{"compound": "SnSe (tin selenide)", "system": "2D slab, -1% biaxial strain in its plane", "method": "revPBE", "remark": "doubtful", "effective mass of electrons [mₑ]": 0.15}
{"compound": "Ca3Ga2O5Cl2", "space_group": "I4/mmm", "method": "PBE+D3", "effective mass of electrons [mₑ]": 0.39}
{"compound": "rhombohedral InScGaAlO6", "space_group": "#146", "method": "SCAN", "effective mass of electrons [mₑ]": 0.36}
{"compound": "tetragonal BaSrZr2O6 (barium strontium zirconium oxide)", "space_group": "#123", "system": "+3% biaxial strain in the (001) plane", "method": "PBEsol", "effective mass of electrons [mₑ]": 0.51}
{"compound": "TaNbO5", "space_group": "P2/m", "system": "-1.5% biaxial strain in the (010) plane, other dimensions held", "method": "PBEsol", "remark": "doubtful", "effective mass of electrons [mₑ]": 0.61}
{"compound": "wurtzite GaP", "space_group": "#186", "system": "-1.5% biaxial strain in the (0001) plane", "measured": "GaP (F-43m): electron mass 0.25 m_e (n-type, cyclotron mass, B along [100], pulsed-field cyclotron resonance)", "method": "PBE+D4", "effective mass of electrons [mₑ]": 0.32}
{"compound": "monoclinic Sn3S4Se2", "space_group": "#8", "system": "-0.75% biaxial strain in the (001) plane", "method": "r²SCAN+D3(BJ)", "remark": "doubtful", "effective mass of electrons [mₑ]": 0.39}
{"compound": "cubic Cs2LiAlH6 (cesium lithium aluminum hydride)", "space_group": "#225", "method": "PBEsol", "effective mass of electrons [mₑ]": 0.45}
{"compound": "cubic Na3InF6 (sodium indium fluoride)", "space_group": "#225", "method": "r²SCAN", "effective mass of electrons [mₑ]": 0.58}
{"compound": "orthorhombic HfSn3O8 (hafnium tin oxide)", "space_group": "#21", "method": "mBJ", "effective mass of electrons [mₑ]": 0.42}
{"compound": "monoclinic GeSi2", "space_group": "#8", "system": "-0.8% uniaxial strain along [010]", "method": "PBE", "remark": "doubtful", "effective mass of electrons [mₑ]": 0.28}
{"compound": "ZrSi3O8", "space_group": "C2", "method": "r²SCAN+rVV10", "effective mass of electrons [mₑ]": 0.65}
{"compound": "orthorhombic FeAsI", "space_group": "#31", "method": "PBEsol+U", "remark": "doubtful", "effective mass of electrons [mₑ]": 1.37}
{"compound": "tetragonal CsKGe2Cl6", "space_group": "#123", "method": "PBEsol", "effective mass of electrons [mₑ]": 0.12}
{"compound": "monoclinic LiCu3Al4O8 (lithium copper aluminum oxide)", "space_group": "#5", "method": "PBE", "effective mass of electrons [mₑ]": 0.60}
{"compound": "tetragonal ScInN2 (scandium indium nitride)", "space_group": "#129", "method": "PBE", "effective mass of electrons [mₑ]": 0.33}
{"compound": "monoclinic Cd3Ga2SnO8 (cadmium gallium tin oxide)", "space_group": "#8", "system": "-1.2% biaxial strain in the (001) plane", "method": "PBE+D3(BJ)", "effective mass of electrons [mₑ]": 0.17}
{"compound": "monoclinic GeSi2N4", "space_group": "#11", "method": "PBEsol", "effective mass of electrons [mₑ]": 0.42}
{"compound": "tetragonal CdSn3O4 (cadmium tin oxide)", "space_group": "#99", "method": "rev-vdW-DF2", "effective mass of electrons [mₑ]": 0.95}
{"compound": "rhombohedral Cd2Zn2S3Se", "space_group": "#160", "system": "-1.5% uniaxial strain along [0001]", "method": "r²SCAN+D3(BJ)", "effective mass of electrons [mₑ]": 0.16}
{"compound": "Hf2GeSiO8", "space_group": "C2/m", "method": "PBE", "effective mass of electrons [mₑ]": 0.39}
{"compound": "trigonal In4TeSeS2", "space_group": "#156", "method": "PBE+D3(BJ)", "remark": "doubtful: the gap is so narrow that the bands may be inverted", "effective mass of electrons [mₑ]": 0.07}
{"compound": "MoSeTe", "space_group": "P-6m2", "method": "rev-vdW-DF2", "effective mass of electrons [mₑ]": 0.71}
{"compound": "tetragonal HfZr3O8 (hafnium zirconium oxide)", "space_group": "#115", "system": "+2.4% uniaxial strain along [110], other dimensions held", "method": "r²SCAN", "effective mass of electrons [mₑ]": 0.87}